Calculated properties

At the DFT (r2SCAN) level, copper manganite in #166 shows a net spin moment of 0.35 μB per atom.

According to DFT (r2SCAN), the palladium gold antimonide PdAuSb$_{4}$ in #38 has a net spin moment of 0.00 μB per atom.